{"formula": "zinc-blende NbN", "sg": "F-43m", "case": "(110) surface, 10.1 Å film", "xc": "LDA", "electron work function [eV]": 4.44, "measured": "NbN (phase not stated): work function = 3.92 eV"}
{"formula": "NiPdSi₂", "sg": "P2₁, monoclinic", "xc": "r2SCAN", "formation energy from the elements [eV/atom]": -0.28}
{"formula": "(1 0 0)-oriented SnSi₂Ge₃ surface", "sg": "I-4m2, tetragonal", "case": "4.1 Å film with H-terminated surfaces", "xc": "HSE06@PBE", "calculated energy gap [eV]": 2.12}
{"formula": "CdZnSSe", "sg": "P3m1", "case": "Br substituting for Se, 1 in 9", "xc": "PBE", "remark": "doubtful: it includes the strain energy of another functional's geometry", "substitution energy [eV]": 0.53}